Computed values

We ran rVV10 on Mo5Pd [Cmmm] and found that its density of states N(E) averaged over approximately EF ± 0.2 eV is 0.930 states/eV per atom.
When Sr4CuAuAs2 [P4/mmm] (P4/mmm order with 33% unlike pairs) is calculated with DFT (PBEsol), the average volume per atom is 26.4 A^3/atom.
When ordered Ta0.2Nb0.8Ru [P2/m, #10] (uniaxial strain ∥ [001]: +0.8%) is calculated with vdW-DF-cx, the calculated bandgap energy is 0.00 eV.
We ran DFT (PBEsol) on Zn6IrCaBa [P3m1, #156] and found that its lattice parameter a is 5.751 Å, its cell parameter along the c axis is 5.971 Å, its ρ_calc is 7.398 g cm⁻³ and its mean NN distance is 2.711 Å.